Formula  Space group  Case  Method  Result
TiSr$_2$O$_4$  Pbam, No. 55  keeping the Sr$_2$HfO$_4$ lattice  PBEsol  theoretical smallest direct gap 2.609 eV
InLuOSe$_2$  P4/nmm, No. 129  -  HSE06  lowest optical phonon at the zone centre (negative if imaginary) 21.04 cm⁻¹
FeMnLaSi$_2$  I$\bar{4}$m2, No. 119  -  HSE06  theoretical band gap 0.00 eV
PdNb$_3$  Cmmm, No. 65  -  HSE12  density of states within about 0.4 eV of the Fermi level 0.622 states/eV per atom
GaIn$_2$As$_2$Sb  P3m1, No. 156  uniaxial strain ε = +1.6% along [0001]  PET-MAD-S 1.6 (machine-learned potential)  volume 28.9 Å³ per atom
LaBa$_3$  Cmmm, No. 65  -  HISS  elastic Debye temperature 115.2 K
IrRbS$_2$  R$\bar{3}$m, No. 166  keeping the KIrS$_2$ lattice  TASK  theoretical band gap 1.91 eV
WTa$_3$Ti$_2$C$_3$  P3m1, No. 156  -  rev-vdW-DF2  volume 13.2 Å³ per atom